DFT results

crystal, space group, system, functional, remark, result
N, Cmcm, at 1.5 GPa, vdW-DF3-opt1, doubtful, hole mass (harmonic mean over directions) 4.009 m_e
NaPbTiBiO6, "F-43m, cubic", -, DFT (PBEsol), -, energy of formation -1.73 eV per atom
HfWSi2C4, P3m1, P3m1 order with 30% unlike pairs, PET-OMAD-S (machine-learned potential), -, elastic Debye temperature 423.3 K
SrCaSnPbTe4, P2/m, +2% uniaxial strain along [010], HSE06 hybrid DFT, -, mean electron mass 0.21 electron masses
Pb2HfO4, "I4/mmm, tetragonal", -, rSCAN, -, volume 15.2 Å³ per atom
Sr2GeO2Se2, C2/m, on the lattice of Sr2GeO2S2, HSE06 hybrid DFT, -, calculated smallest direct gap 2.758 eV
AgIn, P6/mmm, -, DFT (PBEsol), -, reflectance at 589 nm 78.40 %; refractive index at 589 nm 1.664; extinction coefficient at 589 nm 4.870; refractive index at 193 nm 0.793; extinction coefficient at 193 nm 1.418
Cu4ZnCdO8, "F-43m, cubic", -, SevenNet-l3i5 (machine-learned potential), -, volume 11.2 Å³ per atom